SiCH2Cl2 in No. 9 / r²SCAN+rVV10 / net magnetic moment 0.00 μB/atom
scandium nickel hydride ScNi5H4 in No. 12 / DFT-r2SCAN / volume 7.9 Å³/atom
LiMoO3(OH)·H2O in No. 4 / r²SCAN+rVV10 / density 3.36 g/cm³ / energy above competing phases 31 meV/atom / cohesive energy 4.57 eV/atom
intermetallic NaSrHg2 in No. 129 / DFT-r2SCAN / width of the hyperbolic range of photon energy 0.00 eV / chroma C* 17 / lightness L* 82 / redness a* 8 / yellowness b* 16 / least plasma energy over polarisations 3.67 eV
rubidium manganese chloride RbMnCl3 in No. 221 / r²SCAN+U+rVV10 / volume 25.5 Å³/atom
rubidium mercury tin fluoride Rb2Hg3Sn2F12 in No. 12 / an optimally tuned hybrid with spin-orbit coupling / calculated band gap 4.53 eV
lead iodide PbI2 in No. 14 / r²SCAN+rVV10 / static dielectric constant 26.2; vs experiment: PbI2 (P-3m1): static permittivity = 21 (298 K)
intermetallic LiPdPtZn in No. 216 / DFT-r2SCAN / calculated band gap 0.00 eV
CsInSeCl2 in Pnma / r²SCAN+rVV10 / net magnetic moment 0.00 μB/atom
ILuSi in No. 164 / r²SCAN+rVV10 / share of sunlight that a flat surface absorbs 51 % / plasmonic quality −ε1/ε2 at 633 nm 0.00 / reflectance at 633 nm 47 %
AgISnTe in No. 156 / DFT-HSE06 / calculated band gap 1.34 eV
vanadium nitride V3N2 in No. 166 / DFT-r2SCAN / volume 9.9 Å³/atom
Bi2OS2 in C2/m / r²SCAN+D4 / formation energy -0.71 eV/atom
AsNaS2 in No. 15 / DFT-r2SCAN / density 2.97 g/cm³ / cohesive energy 3.16 eV/atom; vs experiment: AsNaS2 (monoclinic, P21/c): density = 2.86 g/cm³ (directly measured density)
intermetallic Li3NbPd2 in No. 123 / DFT-r2SCAN / net magnetic moment 0.00 μB/atom
intermetallic KRh2PbBi in No. 129 / a learned potential, which relaxed it where DFT didn't / volume, as a learned potential alone relaxes it 24.78 Å³ per atom / formation energy, as a learned potential alone relaxes it -0.125 eV per atom / energy above rivals, as a learned potential alone relaxes it 95 meV per atom
cubic YHO in F-43m / PBEsol, at 300 K with vibrations / volume at 300 K with vibrations by PBEsol 12.19 Å³ per atom
BaBiClO2 in No. 63, temperature: 300 / Boltzmann equation in PET-MAD, on a structure that the potential relaxed and DFT didn't / mean lattice thermal conductivity at 300 K by the Boltzmann equation in a learned potential 3.39 W/(m K) / lattice thermal conductivity in its best direction at 300 K by the Boltzmann equation in a learned potential 5.83 W/(m K) / lattice thermal conductivity in its worst direction at 300 K by the Boltzmann equation in a learned potential 1.09 W/(m K) / ratio of the best direction's lattice thermal conductivity to the worst's at 300 K by the Boltzmann equation in a learned potential 5.34 / mean lattice thermal conductivity with one isotope of each element at 300 K by the Boltzmann equation in a learned potential 3.41 W/(m K) / mean width of the phonons, as a share of their frequency, at 300 K by the Boltzmann equation in a learned potential 2.9 %
lead chloride PbCl2 in No. 225 / an optimally tuned hybrid (PBE-based) / tuned share of exact exchange at short range 35.7 % / spread of the Wannier function that it's tuned on 2.82 Å²
ZnBe(CN2)2 in C222 / evGW0 / calculated band gap 5.68 eV
lithium platinum silicide Li2PtSi in No. 129 / DFT-r2SCAN / volume 13.6 Å³/atom
Ba4Zn(PO4)3 in P-3m1, window: 120 400 / DFT-r2SCAN / strongest Raman line between 120 and 400 cm⁻¹ 158 cm⁻¹ / scattering efficiency of the strongest Raman line between 120 and 400 cm⁻¹ 6.8 10⁻⁹ per cm and steradian / scattering efficiency of all the Raman lines between 120 and 400 cm⁻¹, longitudinal ones aside 24.2 10⁻⁹ per cm and steradian / share of the strongest Raman line between 120 and 400 cm⁻¹ in the spectrum's area 4 % / highest vibration at Γ, without the longitudinal shift 1182 cm⁻¹
GaAlO3 in R3c / a calculation of effective masses (r²SCAN on HSE06's structure, without spin-orbit coupling) / mean hole mass 2.05 mₑ / density-of-states mass of the electrons 0.36 mₑ / electron mass in the lightest direction 0.36 mₑ / electron mass in the heaviest direction 0.38 mₑ / electrons' distance to the next band at their edge 3.13 eV / density-of-states mass of the holes 6.96 mₑ
F3HNa3Rb in No. 221 / DFT-r2SCAN / formation energy -2.12 eV/atom